a-InGaZnO₄ with 6.9 surface OH sites per nm², band of the O-H stretch of hydrogen-bonded OH bonded to Ga and Hf (one mode per cell) at the reacting site after the step O-HfCl3* + H2O → O-HfCl2(OH)* + HCl (earlier: HfCl4 binds at O-H and loses Cl as HCl), simulation cell of 1.2 nm²; rev-vdW-DF2 (remark: one small patch, and a learned potential made the glass; other bonds also changed, which the equation doesn't show; the product may have lower forms); average interatomic distance in the bonds that stretch: 0.986 angstrom
anatase-type TiO₂ with C occupying 1 of the Ti sites in 16 formula units, stress-free, space group P1, the ideal anatase cell's axes a ≤ b; DFT-LDA (remark: the same calculation in PBEsol on the r2SCAN+rVV10 structure missed its lab check); ε∞,aa: 6.57; ion-clamped dielectric constant along b: 6.25; ε∞ along c: 5.92
decomposition of surface-bound CH₃CH₂OH to surface-bound CH₃CH₂O and H on Ir(111) with 7.8 coadsorbed Cl atoms per nm², A = 1.03 nm²; harmonic transition-state theory on RPBE//rev-vdW-DF2 (remark: the layer rearranges into a higher form than its reference, and a lower one may exist; the search may have missed a lower arrangement of the layer; the reactant is unbound in this method, so this means little); log10 of the rate constant of the forward reaction in s⁻¹ at 200 °C: -1.3; log10 of the rate constant of the forward reaction in s⁻¹ at 300 °C: 1.1; log10 of the rate constant of the forward reaction in s⁻¹ at 400 °C: 2.9
clean Ge(111)-2×2 adatom surface, reaction SiH3CH3(g) → SiH3* + CH3* (dissociative adsorption; SiH3 goes to the Ge rest atom and CH3 to the Ge adatom) at an adatom and the nearest rest atom (bare Ge and bare Ge), surface supercell of 1.66 nm²; transition-state theory on RPBE//r²SCAN+rVV10 (remark: r2SCAN+rVV10 missed its lab check on barriers); log10 of the reaction rate per free site in s⁻¹ from the gas at 1 Torr and 300 °C: -16.0; log10 of the reaction rate per free site in s⁻¹ from the gas at 1 Torr and 400 °C: -13.4; log10 of the reaction rate per free site in s⁻¹ from the gas at 1 Torr and 500 °C: -11.5
4H-SiC(0001̄) with one H per top C atom, after an uptake of 8.1 H nm⁻², reaction 1/2 H2(g) → H(surface), cell area 0.98 nm²; rev-vdW-DF2//r²SCAN+rVV10 (remark: r2SCAN+rVV10 missed its lab check on metals; a rebuilt layer, which a real surface needn't reach; on the hexagonally stacked one of this polytype's two terraces); avg. reaction energy, zero to current coverage: 0.16 eV; incremental reaction energy, averaged from 6.1 per nm² up to this coverage: 0.31 eV
HfSi2 (Cmcm), free-standing 1.3 nm diameter [100] nanowire, 30 atoms per repeat, as Hf10Si20; r2SCAN meta-GGA (remark: partly reconstructed from the ideal cut); mean change in bond length after relaxation, relative to the as-cut structure: -0.6 %; maximum wire width measured from nucleus to nucleus: 11.7 angstrom
the first intermediate in the aqueous cleavage of the Si-F bond of Si(OH)3-F by acid hydrolysis with H3O⁺, 6 further explicit waters, etchant at 1 mol/L, associative path; at this point: adduct; ωB97M-V/SMD//B3LYP-D4; Wiberg bond index of the Si–F bond to the leaving group: 0.52; IAO partial charge of the central Si: 1.94 e; leaving F atom charge (IAO): -0.64 e
Si-doped InN (P63mc, 1.39% of In sites substituted, 4.5×10²⁰ cm⁻³), periodic charge-neutral doping, pristine r2SCAN lattice constants, SOC not included; TASK on r²SCAN geometries (remark: the same calculation in HSE06 missed its lab check); Fermi level position above the VBM: 1.740 eV; increase in the optical gap ΔEg,opt: 1.262 eV; optical effective mass of electrons m*_opt: 0.310 m_e; unscreened plasma frequency: 1.41 eV
transition state of the gas-phase protolysis Rh(Me-amd)(CO)2 + PH3 → Rh(PH2)(CO)2 + HMe-amd, singlet path; HMe-amd: N,N'-dimethylacetamidine, Me-amd: N,N'-dimethylacetamidinate; ωB97X-D3(BJ); length of the Rh-N bond being cleaved: 2.09 angstrom; Mayer bond index of the breaking Rh···N bond: 0.39; length of the H-P bond being cleaved: 1.53 angstrom; Mayer bond index of the breaking H···P bond: 0.77; length of the developing rhodium–phosphorus bond: 2.32 angstrom; MBO(Rh···P) for the bond being formed: 0.74
gas-phase abstraction by H from Al(N(CH₃)₂)3, giving Al(CH₃NCH₂)(N(CH₃)₂)2 + H₂; ωB97M-V//ωB97X-D3(BJ); Eckart-barrier tunneling enhancement factor at the highest saddle point at 100 °C: 2.1; Eckart-barrier tunneling enhancement factor at the highest saddle point at 200 °C: 1.6; Eckart-barrier tunneling enhancement factor at the highest saddle point at 300 °C: 1.4; Eckart-barrier tunneling enhancement factor at the highest saddle point at 400 °C: 1.3
monoclinic HfO₂ (No. 14), Lu–Al defect pair (Lu_Hf–Al_Hf), charge -1, spin 1/2, about C1 symmetry, nucleus: Hf with 7 O at 2.07 to 2.21 Å, 3.17 Å from the atom with the most spin; HSE06 hybrid DFT (remark: this charge is never the stable one; the isotropic part lacks core polarization); isotropic hyperfine coupling constant of ¹⁷⁷Hf: -8.21 MHz; ¹⁷⁷Hf anisotropic hyperfine parameter b (A∥ = a + 2b): -0.36 MHz
Ni at the Σ9 (114)[1-10] symmetric tilt grain boundary in fcc Cu, one solute atom per 1.08 nm²; r2SCAN meta-GGA (remark: this method missed its lab check); segregation energy at the most stable site, relative to a substitutional site in bulk Cu (negative = favorable segregation): 0.01 eV
clean (110) surface of tungsten, surface W atom (bonded to 10 W, and to N of the adsorbate; 0.1 Å above the adsorbate-free surface's top heavy atom; one of 2 alike) beside intact adsorbed NH2, adsorbed at an areal density of 0.88/nm²; r²SCAN ΔSCF on r²SCAN+rVV10 geometries (remark: its lab check passed, but had no case like this; at best metastable, as a reacted form is lower); W 4f7/2 binding energy (referenced to the Fermi level, calibrated to one measured line): 31.29 eV; XPS chemical shift of W 4f7/2 from the substrate component: -0.10 eV; initial-state component of the W 4f7/2 binding energy shift with respect to the substrate line: 0.06 eV; final-state term of ΔEB(W 4f7/2) relative to the substrate peak: -0.16 eV
amorphous In-Ga-Zn oxide (In:Ga:Zn = 1:3:6), Ga atom (neighbours O at 1.82, 1.85, 1.85 and 1.95 Å; nearest metal In at 3.05 Å), defect-free, quenched sample 8; r2SCAN meta-GGA (remark: not checked against measurements; a learned potential made the glass); initial-state gallium 1s core-electron binding energy minus its mean value in the film without defects: 0.19 eV
elementary step CH₃OH* → CH₃O* + H* on PF₃-covered Ru(0001) with 2.9 preadsorbed PF₃ per nm², A = 1.02 nm²; harmonic transition-state theory on r²SCAN+rVV10//rev-vdW-DF2 (remark: the same calculation in rev-vdW-DF2 missed its lab check on clean surfaces' barriers); log10 of the rate constant of the forward reaction in s⁻¹ at 200 °C: 4.9; log10 of the rate constant of the forward reaction in s⁻¹ at 300 °C: 6.3; log10 of the rate constant of the forward reaction in s⁻¹ at 400 °C: 7.3; log10 kb (s⁻¹ per site, unit coverages) at 300 °C: 1.2
the reaction NH* + O* → OH* + N* on Al-terminated D023-ZrAl3(110); optB88-vdW//rev-vdW-DF2 (remark: not checked against measurements); energy change of the surface reaction, each species adsorbed on its own: 0.76 eV
IrAl (Pm-3m), Mn on Ir's site; optB86b-vdW on r²SCAN geometries (remark: not checked against measurements; may not be converged with the cell's size); solution energy of Mn relative to bulk Mn and bulk Ir: 0.56 eV
bare InAs(110), band of the In-N stretch of N bonded to two C and In (mixed with the skeletal bend at N bonded to two C and In; one mode per cell) at the reacting site after the step SiMe3(NMe2) → SiMe3* + NMe2*, 1.6 nm² cell; r²SCAN+rVV10 (remark: not checked against measurements; the product may have lower forms); IIR per cell (E ⊥ surface): 2.3 km/mol
MgO (Fm-3m), Rh on Mg's site, charge -1, spin 1, about Oh symmetry, nucleus: O with 5 Mg at 1.97 to 2.09 Å and 1 Rh at 2.28 Å, 2.28 Å from the atom with the most spin, mean of 6 alike; PBEsol on HSE06 geometries; isotropic hyperfine parameter a for ¹⁷O: -31.0 MHz; ¹⁷O anisotropic HFCC A_aniso (A∥ = A_iso + 2A_aniso): -5.96 MHz; oxygen-17 quadrupole coupling constant (QCC): -1.30 MHz; integrated spin magnetization in the atom's Voronoi volume: 0.070 electrons
clean (1̄11) surface of monoclinic ZrO₂, ordered monolayer of the thiol C6HF5S (R-SH → RS* + H*, R = pentafluorophenyl, H* on a surface anion), grafting density 3.38 molecules/nm², 3 per simulation cell; rev-vdW-DF2 (remark: not checked against measurements); per-molecule reaction energy ΔEr (from the uncoated surface and gaseous reactant, ΔEr < 0 favorable): -1.53 eV; reaction energy per unit area relative to the uncoated surface and gas-phase molecules (negative = favorable): -5.2 eV/nm²
gaseous AlH2, name: aluminium dihydride; binary-encounter-Bethe (BEB) theory on G0W0 levels//ωB97X-D3(BJ) (remark: not checked against measurements); σ_ion (total, electron impact, 10 eV): 0.377 Å²; σ_ion (total, electron impact, 12 eV): 0.824 Å²; σ_ion (total, electron impact, 15 eV): 1.73 Å²; σ_ion (total, electron impact, 20 eV): 3.10 Å²; σ_ion (total, electron impact, 30 eV): 4.41 Å²; σ_ion (total, electron impact, 50 eV): 4.88 Å²
formation of CoH(PF₃)₃* and PF₃* from CoH(PF₃)₄* on the Co/Si-terminated (100) facet of CoSi already carrying 14.1 Si adatoms per nm², A = 1.56 nm²; harmonic transition-state theory on r²SCAN+rVV10//rev-vdW-DF2 (remark: the same calculation in rev-vdW-DF2 missed its lab check on clean surfaces' barriers; the slab's lower magnetic state isn't used; may be too fast, as any rise to the separated fragments isn't counted); log10 of the rate constant of the forward reaction in s⁻¹ at 200 °C: -3.4; log10 of the rate constant of the forward reaction in s⁻¹ at 300 °C: -0.8; log10 of the rate constant of the forward reaction in s⁻¹ at 400 °C: 1.0; log10 of the reactive sticking coefficient at 300 °C: -12.7
hafnon (HfSiO₄), Ti-on-Hf substitution (Ti_Hf), charge -2, spin 1, about Cs symmetry, nucleus: O with 1 Si at 1.60 Å, 1 Hf at 2.12 Å and 1 Ti at 2.12 Å, 2.12 Å from the atom with the most spin; HSE06 hybrid DFT; isotropic hyperfine parameter a for ¹⁷O: 5.36 MHz; ¹⁷O anisotropic HFCC A_aniso (A∥ = A_iso + 2A_aniso): -0.12 MHz; oxygen-17 quadrupole coupling constant (QCC): -2.70 MHz; EFG asymmetry (Vxx − Vyy)/Vzz: 0.59; integrated spin magnetization in the atom's Voronoi volume: 0.042 electrons; s contribution to the site's PAW-sphere spin magnetisation: -0.001 electrons
amorphous In-Ga-Zn oxide (In:Ga:Zn = 3:2:1), O atom (neighbours Zn at 1.97 Å (which has 4 O), Ga at 2.03 Å (5 O), In at 2.06 Å (4 O), In at 2.30 Å (6 O); 2.88 Å from the defect) at an O vacancy with one H 2.3 Å away (charge -1; as H on metal; the missing O was bonded to 2 In and 2 Ga; the metals nearest to the vacant site are In at 1.8 Å, Ga at 2.2 Å, In at 2.4 Å, Ga at 2.4 Å and In at 2.8 Å); r2SCAN meta-GGA (remark: such values missed their lab check; a learned potential made the glass; metals trap two of the electrons, and in HSE06 such forms are almost never as stable as charge +1); ¹⁷O quadrupolar coupling constant C_Q: -2.98 MHz; electric-field-gradient (EFG) asymmetry η: 0.70